Calculated properties

ordered Sn₀.₂₅Ge₀.₅Si₀.₂₅O₂ [#65] | MACE-MPA-0 (machine-learned potential) | bulk modulus B 212 GPa
Ba2SrTi3O9 [Cm] | r2SCAN | theoretical Eg (direct) 2.804 eV